DFT results

slab model of the orthorhombic Pca21 HfO2 (001) surface (free-standing, 6 cation layers), 1 Ce_Hf per 1×2 surface cell (52 Å²) in cation layer 1 from the P− surface, 2 × (OH⁻ on P+, H⁺ on P−) adsorbed per cell, polar axis ∥ [001]; r2SCAN on r2SCAN+rVV10 geometries (remark: not checked against measurements); solution energy (taking up fluorite CeO2 and giving off monoclinic HfO2) -0.511 eV per Ce